Simulation summary

Within DFT (PBEsol), CaHfSb [P4/nmm] is found to have an E_f of -0.72 eV per atom.
Within optB88-vdW, Ba2HFI2 [P-4m2] is found to have an E_f of -2.57 eV per atom.
Within DFT (PBEsol), LaRu₂SiAs [I4mm] is found to have an E_f of -0.88 eV per atom.
double perovskite Sr₂AlNbO₆ was studied in MS2, where its E_f equals -3.14 eV per atom.
Within MACE-MPA-0 (machine-learned potential), ordered Cd₀.₂₅Hg₀.₇₅SnSe [P3m1] (remark: doubtful: it relaxed to a cell whose proportions differ from the given one's by over 8%) is found to have an E_f of -0.23 eV per atom.
Within mBEEF, Sr₂Zn₃ [Immm] (remark: doubtful: it includes the strain energy of another functional's geometry) is found to have an E_f of -0.22 eV per atom.
RhZnAl₄ [I4₁/amd] was studied in hybrid DFT (HSE06) (remark: doubtful: it includes the strain energy of another functional's geometry), where its E_f equals -0.44 eV per atom.
Within DFT (r2SCAN), TiMoSSe₃ [P3m1] (remark: doubtful: it includes the strain energy of another functional's geometry) is found to have an E_f of -1.01 eV per atom.
Cd3Ga3As3SeS2 [Cm] was studied in SevenNet-0 (machine-learned potential), where its E_f equals -0.47 eV per atom.
Within r2SCAN+rVV10, ScAg₅ [P4/mmm] (remark: doubtful: it includes the strain energy of another functional's geometry) is found to have an E_f of -0.10 eV per atom.
In₂B₃As₂Sb₃ [Imm2] was studied in hybrid DFT (HSE06), where its E_f equals 0.28 eV per atom.
Within hybrid DFT (HSE06), Na₃Sc₂AlSb₃H₃ [R3] is found to have an E_f of -0.42 eV per atom.
Within DFT (PBEsol), LaPt₂Al₂ [P4/mmm] is found to have an E_f of -1.02 eV per atom.
Within DFT (r2SCAN), In₂SnSe₅ [P1] is found to have an E_f of -0.51 eV per atom.
Within DFT (PBEsol), Zr₄C₂AsSe [P-6m2] is found to have an E_f of -1.20 eV per atom.
Within hybrid DFT (HSE06), TiAlCu₂ [P4/nmm] is found to have an E_f of -0.19 eV per atom.
TaAuPtNi [I-4m2] was studied in PET-OMat-S (machine-learned potential), where its E_f equals -0.32 eV per atom.
Within DFT (PBEsol), W₃Cr [Pm-3n] is found to have an E_f of 0.11 eV per atom.
CuInSb [Fmmm] was studied in vdW-DF-C09, where its E_f equals 0.12 eV per atom.
Sn3TiS7Te [P3m1] was studied in rVV10, where its E_f equals -0.64 eV per atom.
CsK3Au2Bi2 [Pm] was studied in SevenNet-l3i5 (machine-learned potential) (remark: doubtful: it relaxed to a cell whose proportions differ from the given one's by over 8%), where its E_f equals -0.46 eV per atom.
NiPtAl₂ [P4/mmm] was studied in AM05, where its E_f equals -0.80 eV per atom.
NbPSe [Immm] was studied in hybrid DFT (HSE06), where its E_f equals -0.86 eV per atom.
Within HSE06+D3(BJ), SnMo₃S₆Te₂ [P3m1] is found to have an E_f of -0.61 eV per atom.